Calculated properties

r²SCAN+rVV10 run on palladium diarsenide in P-1 finished: magnetization M = 0.00 μB per atom
r²SCAN+rVV10, averaged at 300 K run on GaGeS in R-3m finished: average hole effective mass = 0.39 m_0
DD-RSH-CAM with spin-orbit coupling run on AgSbP2Se6 in P21 finished: calculated DD-RSH-CAM minimum direct gap minus fundamental gap = 0.06 eV
r2SCAN run on Fe2BeSi in I4/mmm finished: theoretical density = 6.24 g/cm^3, signed distance to the hull of all other phases (positive above) = 69 meV per atom, cohesive energy of the solid = 4.62 eV atom⁻¹, electronic DOS g(EF) = 0.55 per eV per atom
r²SCAN+rVV10 run on AuSnAs in P2_13 finished: cell volume per atom = 21.9 A^3/atom
r2SCAN run on K3SbS4 in Cmc21 finished: magnetization M = 0.00 μB per atom
r2SCAN run on thorium nitride iodide in P4/nmm finished: ε∞ = 5.58
r2SCAN run on Li5Ir2AlSi2 in R3m, element: Al finished: average screening-induced shift of the aluminum 2p3/2 level = 0.25 eV
r2SCAN run on SnGeF6 in P3 finished: magnetization M = 0.00 μB per atom
r²SCAN+rVV10 run on SrAsBr in P2_1/m finished: heat of formation = -1.71 eV atom⁻¹
r²SCAN+rVV10 run on Na4BaTe2 in P2_1/m finished: magnetization M = 0.00 μB per atom
r²SCAN+rVV10 run on lead(II) sulfide in Pnma finished: lowest optical phonon frequency ω_opt(Γ) = 14 cm⁻¹, highest Γ-point phonon frequency including LO–TO splitting = 262 cm⁻¹
PBEsol with the coupling to phonons run on LiZn2Al in Pmmn finished: linear specific heat coefficient = 2.09 mJ/(mol K²)
r2SCAN run on Li2ScP2 in P-3m1 finished: cell volume per atom = 17.2 A^3/atom
r2SCAN run on Tl2Se3Cl2 in C2 finished: ε∞ = 6.16
r²SCAN+rVV10 run on LaCl in R-3m finished: heat of formation = -1.82 eV atom⁻¹